First-principles data

Calculations on Ni<sub>2</sub>NdP<sub>2</sub> (No. 139) with r2SCAN meta-GGA yield a volume-specific absorption cross-section σ<sub>abs</sub>/V of a small sphere in H₂O (400–700 nm) of 18 μm²/μm³ and a volume-specific absorption cross-section σ<sub>abs</sub>/V of a small sphere in H₂O (700–1350 nm) of 6.1 μm²/μm³. Calculations on PdLiNa<sub>2</sub>F<sub>6</sub> (No. 14) with r2SCAN meta-GGA yield a fully spin-polarised energy range at the top of the valence band of 1.10 eV and an energy separation between the spin-up and spin-down conduction band minima of 0.47 eV. With r2SCAN meta-GGA, we obtain for Sn<sub>4</sub>Ag<sub>2</sub>Ba<sub>3</sub> (No. 12) a total DOS at the Fermi energy calculated with SOC of 0.60 per eV per atom. With HSE06 hybrid DFT, we obtain for PuCu<sub>2</sub>Ra<sub>2</sub>Se<sub>5</sub> (No. 12) a theoretical band gap of 0.24 eV. Calculations on C<sub>9</sub>H<sub>13</sub>Cl<sub>2</sub>N<sub>3</sub>O (No. 2) with r2SCAN+SOC yield a r2SCAN gap with SOC of 2.07 eV. With r2SCAN meta-GGA, we obtain for AuPdFe<sub>2</sub> (No. 123) a theoretical fundamental gap including spin–orbit effects of 0.00 eV. Calculations on Rh<sub>5</sub>Sc<sub>3</sub>Si<sub>2</sub> (No. 127) with r2SCAN meta-GGA yield a mean Bader basin volume V<sub>Bader</sub> of Sc of 10.5 Å³, a mean Bader basin volume V<sub>Bader</sub> of Rh of 20.7 Å³ and a mean Bader basin volume V<sub>Bader</sub> of Si of 10.4 Å³. With r2SCAN meta-GGA, we obtain for Ir<sub>3</sub>CrTi<sub>4</sub> (No. 123) a volume-specific absorption cross-section σ<sub>abs</sub>/V of a small sphere in H₂O (400–700 nm) of 9.8 μm²/μm³ and a volume-specific absorption cross-section σ<sub>abs</sub>/V of a small sphere in H₂O (700–1350 nm) of 4.6 μm²/μm³. With r2SCAN meta-GGA, we obtain for Ir<sub>6</sub>NbTa (No. 123) an unscreened Drude plasma energy of 5.41 eV, a lowest plasmon excitation energy of 13.98 eV, a solar absorptance α<sub>s</sub> (opaque) of 41 %, a light transmittance τ<sub>v</sub> of a 10 nm layer of 9 %, a spectral width of the hyperbolic regime of 0.00 eV and a mean ε2 over 800–2500 nm (interband only, no Drude term) of 26. With r2SCAN+rVV10, we obtain for La3SnS2 (Immm) a heat of formation of -1.91 eV per atom. With r2SCAN+U, we obtain for Mn<sub>2</sub>RaO<sub>4</sub> (No. 11) an atomic volume of 14.5 Å³/atom. With r2SCAN meta-GGA, we obtain for GaPt<sub>7</sub>Pd<sub>2</sub>Sb<sub>2</sub> (No. 65) a N_4d(E<sub>F</sub>) of Pd in states/(eV·Pd atom) of 0.47, a N_5d(E<sub>F</sub>) of Pt in states/(eV·Pt atom) of 0.80, a N_4s(E<sub>F</sub>) of Ga in states/(eV·Ga atom) of 0.13, a N_4p(E<sub>F</sub>) of Ga in states/(eV·Ga atom) of 0.084, a N_5s(E<sub>F</sub>) of Sb in states/(eV·Sb atom) of 0.045 and a N_5p(E<sub>F</sub>) of Sb in states/(eV·Sb atom) of 0.42. Calculations on TlFeTc2O8 (P-1) with r2SCAN+U yield a total magnetic moment per atom of 0.25 μ_B/atom. With r2SCAN+U shifted to the HSE06 gap, we obtain for Ca2AcUO6 (R3) an E<sub>onset</sub> (direct absorption, α = 1/μm) of 4.24 eV, a theoretical optical absorption onset relative to E<sub>g</sub> of 0.25 eV, an E<sub>onset</sub> (direct absorption, α = 10/μm) of 5.58 eV, a direct absorption coefficient at 589 nm of 0.00 per μm and a theoretical maximum power conversion efficiency of a 0.5 μm thick solar cell from direct absorption of 0.0 %. Calculations on MnIr5 (Cm) with r2SCAN meta-GGA (remark: metallic, and in good metals electrons carry most of the heat) yield a B/G of 2.12, a longitudinal wave speed c<sub>L</sub> of 5.00 km/s, a transverse elastic wave velocity v<sub>t</sub> of 2.69 km/s, a v<sub>m</sub> of 3.01 km/s, a Debye temp. of 371 K and a κ<sub>min</sub> of 0.99 W/(m K). Calculations on Mn<sub>2</sub>CuCsI<sub>8</sub> (No. 147) with r2SCAN+U+rVV10 yield a ρλ along the worst axis of 152 ×10⁻¹⁶ Ω m² and a current spin polarization of 100 %.